DFT results

r2SCAN meta-GGA gives Sr2Ni3 [P-3m1] (remark: the magnetic order is undecided) a highest magnetic moment on any atom of 0.42 Bohr magnetons, a saturation magnetic polarisation J_s of 0.06 T, a magnitude of the spin polarisation of the Fermi-level density of states of 35 % and an energy of the lowest non-ferromagnetic order relative to the ferromagnetic state of 3 meV per magnetic atom.

r2SCAN meta-GGA predicts that EuIr3P [I4mm] has a K_0 of 205 GPa.

r2SCAN meta-GGA predicts that RuP3 [P-1] has a formation enthalpy of -0.4 eV atom⁻¹.

HSE06 hybrid DFT predicts that PtAsP [P2_13] has a calculated band gap of 1.1 eV.

r2SCAN meta-GGA gives GaFe4KO8 [P3] a net magnetic moment μ of 0.0 μB per atom.

r2SCAN meta-GGA predicts that Rh3TiH [Pm-3m] has a formation enthalpy of -0.6 eV atom⁻¹.

r2SCAN+D4 predicts that NOI (nitrosyl iodide) [Pnma] has a theoretical density of 3.56 g cm⁻³ and a decomposition energy ΔE_d (compound minus competing phases) of 295 meV per atom.

r2SCANh predicts that Li2ZnBe2Se4 [I-42m] has a calculated band gap of 3.1 eV.

r2SCAN+rVV10 predicts that OsCs2O4Cl2 [C2] has a volume of 27 Å3/atom.

DFT (PBEsol) gives SrEuSe2 [I41/amd] a Hubbard-I f-to-conduction-band excitation energy of 1.9 eV.

r2SCAN meta-GGA gives AlScB2O6 [C2/c] a K_0 of 232 GPa.

HSE06 hybrid DFT predicts that SnMgK2O4 [I-4] has a calculated lowest direct bandgap of 4.42 eV.

rev-vdW-DF2 gives NdBiO2Br2 [P4mm] a formation enthalpy of -2.1 eV atom⁻¹.

r2SCAN meta-GGA predicts that CsWF7 (cesium heptafluorotungstate(VI)) [R3] has a volume of 17 Å3/atom.

r2SCAN+U+rVV10 gives FeLiSiO4 [Pc] a net magnetic moment μ of 0.0 μB per atom.

r2SCAN+U predicts that FeNa4O2F3 [R-3m] has a formation enthalpy of -2.5 eV atom⁻¹.